Task: estimate the r2SCAN (VASP) result for P on Se's site at the I2 stacking fault on (0001) in CdSe (space group P63mc) (charge -1) (remark: not checked against measurements; uncertain by about 0.01 eV from the potential step across the fault).
Answer: dopant segregation energy at the site closest to the fault plane, taken from the side of the polar fault with the lower dopant energy, negative values meaning segregation is favored 0.014 eV and dopant segregation energy at the most favorable site near the fault, taken from the side of the polar fault with the lower dopant energy, negative values meaning segregation is favored -0.003 eV